When the recoil ejection of Si from the surface of bare Si0.5Ge0.5(100), with buckled dimers (p(2×2)) (kick along the outward normal to the Si atom, which has 3 Si-Ge bonds to the surface and lies 0.88 Å below the highest atom, 1.22 nm² cell at 0 K, one trajectory after a recoil of 6.391 eV) is calculated with r2SCAN molecular dynamics, the attractive force drawing Si back to the surface after 8.21 fs is 2.31 eV/Å, the attractive force drawing Si back to the surface after 17.22 fs is 2.05 eV/Å, the attractive force drawing Si back to the surface after 25.4 fs is 1.36 eV/Å, the attractive force drawing Si back to the surface after 36.09 fs is 2.35 eV/Å, the attractive force drawing Si back to the surface after 49.08 fs is 1.96 eV/Å and the attractive force drawing Si back to the surface after 66.27 fs is 1.20 eV/Å.
When the recoil ejection of Si from the surface of bare α-quartz SiO2(0001), closed by siloxane bridges (kick along the outward normal to the Si atom, which has 4 Si-O bonds to the surface and lies 0.63 Å below the highest atom, 1.44 nm² cell at 0 K, one trajectory after a recoil of 26.31 eV) is calculated with r2SCAN molecular dynamics, the attractive force drawing Si back to the surface after 4.09 fs is 7.17 eV/Å, the attractive force drawing Si back to the surface after 8.5 fs is 2.77 eV/Å, the attractive force drawing Si back to the surface after 12.36 fs is 7.53 eV/Å, the attractive force drawing Si back to the surface after 17.46 fs is 6.78 eV/Å, the attractive force drawing Si back to the surface after 23.36 fs is 7.16 eV/Å and the attractive force drawing Si back to the surface after 29.18 fs is 6.42 eV/Å.